Task: estimate the MS2 result for TiW in #166.
Answer: density of states within about 0.2 eV of the Fermi level 1.437 states/eV per atom and mean Fermi velocity 3.827 10⁵ m/s

Task: estimate the optB88-vdW result for ordered Hf0.75Ti0.25N in #221 (+2% (111) biaxial strain).
Answer: density of states within about 0.2 eV of the Fermi level 0.385 states/eV per atom

Q: What does PBE+D3(BJ) give for HfNbS6Zr in #156 (-2.4% (0001) biaxial strain)?
A: The density of states within about 0.2 eV of the Fermi level is 0.277 states/eV per atom, the energy relative to the unstrained cell is 13.78 meV/atom and the mean in-plane stress, positive in tension is -4.568 GPa.

Task: estimate the GGA-PBE result for Al2NiTa in #119 (uniaxial strain ε = +1% along [110]).
Answer: density of states within about 0.2 eV of the Fermi level 0.783 states/eV per atom, mean Fermi velocity 3.163 10⁵ m/s, energy relative to the unstrained cell 1.058 meV/atom and uniaxial stress, positive in tension 2.247 GPa

Task: estimate the TPSS result for Hg3Sb2 in #224 (remark: doubtful).
Answer: density of states within about 0.2 eV of the Fermi level 0.450 states/eV per atom

Task: estimate the GGA-PBEsol result for Zr3NiSi4 in Pm (on the lattice of Zr3TiSi4).
Answer: density of states within about 0.2 eV of the Fermi level 0.557 states/eV per atom

Q: What does GGA-PBE give for nickel in #229 (remark: doubtful)?
A: The density of states within about 0.2 eV of the Fermi level is 1.661 states/eV per atom.

Task: estimate the PBE+D3(BJ) result for Bi2Cu in #139 (cell parameters taken from CuIn2).
Answer: density of states within about 0.2 eV of the Fermi level 0.506 states/eV per atom and mean Fermi velocity 9.942 10⁵ m/s

Task: estimate the GGA-PBE result for HfNbP2 in #187 (uniaxial strain ε = -0.75% along [1-100]).
Answer: density of states within about 0.2 eV of the Fermi level 0.427 states/eV per atom

Task: estimate the GGA-PBEsol result for ordered WZr0.5Ti0.5N2 in #25.
Answer: density of states within about 0.2 eV of the Fermi level 0.480 states/eV per atom

Task: estimate the r2SCAN+rVV10 result for MoS4Ta in #187.
Answer: density of states within about 0.2 eV of the Fermi level 0.375 states/eV per atom

Q: What does GGA-PBEsol give for MnCo2Ge in Fm-3m?
A: The density of states within about 0.2 eV of the Fermi level is 0.321 states/eV per atom, the mean Fermi velocity is 5.013 10⁵ m/s, the spin polarisation near the Fermi level is 97.59 % and the largest spin moment on one atom is 2.905 μB.
Experiment gives MnCo2Ge (Fm-3m) an ordered moment of 3.6 μB (L21, for Mn).

Q: What does GGA-PBE give for ordered Hf0.5Zr0.5 in #187 (+1% (0001) biaxial strain)?
A: The density of states within about 0.2 eV of the Fermi level is 0.900 states/eV per atom, the mean Fermi velocity is 3.214 10⁵ m/s, the energy relative to the unstrained cell is 2.664 meV/atom and the mean in-plane stress, positive in tension is 1.753 GPa.

Q: What does GGA-PBEsol give for HfRu2NiSi4 in Pm?
A: The density of states within about 0.2 eV of the Fermi level is 0.328 states/eV per atom.

Task: estimate the DFT-LDA result for hcp hafnium (-1.5% (10-10) biaxial strain).
Answer: density of states within about 0.2 eV of the Fermi level 0.816 states/eV per atom and mean Fermi velocity 3.843 10⁵ m/s

Task: estimate the r²SCAN result for bismuth-I (remark: doubtful).
Answer: density of states within about 0.2 eV of the Fermi level 0.042 states/eV per atom